First-principles data

1. orthorhombic Rb₂USe₃S (Immm, No. 71): DFT-HSE06 theoretical Eg 0.98 eV
2. Tb3NTe3 (P21/c): r²SCAN+rVV10 rigidity modulus 23.5 GPa, Young's modulus E 61.6 GPa, Poisson's coefficient ν 0.31, density 7.35 g/cm³, bulk modulus −V(∂P/∂V) 54.3 GPa, universal anisotropic index 0.55
3. trigonal Sc₂Ag₁₂Al₇ (P3̄, No. 147): DFT-r2SCAN ρλ along the worst axis 22.9 ×10⁻¹⁶ Ω m²
4. tetragonal Zr₂InSb₂ (P4/mbm, No. 127): DFT-r2SCAN (remark: elastically unstable) density 7.49 g/cm³
5. monoclinic K₂ThRe₂N₆ (C2/m, No. 12): DFT-r2SCAN K 3p PDOS per atom integrated over occupied states 6.0, potassium 3p band centre (filled states only, valence band top at zero) -12.88 eV, Th 6d PDOS per atom integrated over occupied states 1.5, thorium 6d band centre (filled states only, valence band top at zero) -2.95 eV, Th 5f PDOS per atom integrated over occupied states 0.6, thorium 5f band centre (filled states only, valence band top at zero) -1.69 eV
6. monoclinic CuNb₃O₈ (P2₁/c, No. 14): DFT-r2SCAN DOS effective mass md* of the conduction band 6.3 m0, NC (300 K) 4e+20 cm⁻³, energy difference between the first and second conduction bands 0.00 eV, hole effective mass 9.5 m0, valence band DOS mass 11 m0, valence band effective density of states Nv at 300 K 9e+20 cm⁻³
7. triclinic Co₂P₂O₇ (P1̄, No. 2): r²SCAN+U Néel temperature 8.0 K, mean-field ordering temperature 11 K, θCW -11 K, magnon band width 2.1 meV, largest spin-wave velocity 1.1 km s⁻¹, magnon velocity (minimum) 0.43 km s⁻¹
8. hexagonal Ba₃Sr₃As₂P₄ (P6̄2m, No. 189): r²SCAN+rVV10 mh (∥ ab) 1.2 m0, effective hole mass along the crystallographic c axis 0.54 m0